DFT results

r²SCAN+rVV10//rev-vdW-DF2 run on cyclo[CH(CH(CH3)2)CH2CH2CH(CH3)CH2CH2] adsorbed on Ru(10-11) (remark: the same calculation in rev-vdW-DF2 missed its lab check on binding energies) finished: G_ads (harmonic), 10 Pa, 200 °C = -0.34 eV, G_ads (harmonic), 10 Pa, 300 °C = -0.07 eV, G_ads (harmonic), 10 Pa, 400 °C = 0.19 eV
r²SCAN+rVV10//rev-vdW-DF2 run on adsorbed AlH(CH3)Br on the Al-terminated γ-TiAl(110) surface (remark: the same calculation in rev-vdW-DF2 missed its lab check on binding energies; some starts fell apart, so it may be short-lived; the slab's lower magnetic state isn't used) finished: G_ads (harmonic), 10 Pa, 200 °C = -0.67 eV, G_ads (harmonic), 10 Pa, 300 °C = -0.40 eV, G_ads (harmonic), 10 Pa, 400 °C = -0.13 eV
optB88-vdW//rev-vdW-DF2 run on AlCl3/NiAl(110) with mixed Al/Ni termination (remark: the same calculation in rev-vdW-DF2 missed its lab check on binding energies) finished: G_ads (harmonic), 10 Pa, 200 °C = -0.49 eV, G_ads (harmonic), 10 Pa, 300 °C = -0.25 eV, G_ads (harmonic), 10 Pa, 400 °C = 0.00 eV
rev-vdW-DF2 run on Mo(N(CH3)2)4 adsorbed on Mo(111) (remark: this method missed its lab check on binding energies) finished: G_ads (harmonic), 10 Pa, 200 °C = -1.85 eV, G_ads (harmonic), 10 Pa, 300 °C = -1.49 eV, G_ads (harmonic), 10 Pa, 400 °C = -1.14 eV